DFT results

1. ordered Zr$_{0.5}$Ti$_{0.5}$Si$_{2}$ (space group No. 38): r²SCAN (remark: doubtful: it includes the strain energy of another functional's geometry) heat of formation -0.59 eV/atom
2. GeO2 (space group I41/amd): SevenNet-l3i5 (machine-learned potential) heat of formation -1.54 eV/atom; vs experimental value: GeO2 (phase not stated): formation enthalpy -536.8 kJ/mol, or -1.855 eV/atom (298 K)